{"formula": "intermetallic AgInSn", "sg": "No. 38", "xc": "SCAN+rVV10", "remark": "doubtful: it includes the strain energy of another functional's geometry", "formation energy [eV per atom]": 0.03}
{"formula": "platinum silver antimonide (Pt₆AgSb)", "sg": "No. 225", "xc": "r2SCAN meta-GGA", "formation energy [eV per atom]": -0.12}
{"formula": "ordered Zr₀.₅Ti₀.₅N", "sg": "No. 187", "xc": "BLYP", "remark": "doubtful: it includes the strain energy of another functional's geometry", "formation energy [eV per atom]": -1.72}
{"formula": "AgCuAlIn3", "sg": "I212121", "xc": "r2SCAN meta-GGA", "formation energy [eV per atom]": -0.03}